First-principles data

Al$_{6}$P$_{5}$As [P-4m2, no. 115]
functional: PBEsol
remark: without LO-TO splitting
maximum zone-center phonon frequency (no LO-TO splitting): 472 cm⁻¹

AgCu5 [R32]
functional: r2SCAN
D$_{calc}$: 9.435 g cm⁻³
average nearest-neighbour interatomic distance: 2.566 Å
lattice parameter a: 4.505 Å
length of lattice vector c: 12.78 Å
mean Ag-site bond distance (CN = 12): 2.610 Å

HfZrVN$_{3}$ [P-6m2, no. 187]
functional: PBEsol
volume: 10.5 Å³/atom

B2 IrAl [Pm-3m], -1.5% uniaxial strain along [001]
functional: revTPSS
volume: 13.3 Å³/atom

Nb$_{2}$SbAu$_{9}$ [P-3m1, no. 164]
functional: r2SCAN
remark: doubtful: a missing or small moment may come from starting with too little spin, or none
ΔH$_{f}$: 0.16 eV per atom

Li$_{2}$B$_{2}$ZrO$_{6}$ [R-3m, no. 166]
functional: r2SCAN
volume: 11.1 Å³/atom

LiZrRhSn [F-43m, no. 216]
functional: evGW@r²SCAN
computed band-gap energy: 1.75 eV

Sr$_{2}$MgP$_{2}$ [Cmc2$_{1}$, no. 36]
functional: rev-vdW-DF2
volume: 27.0 Å³/atom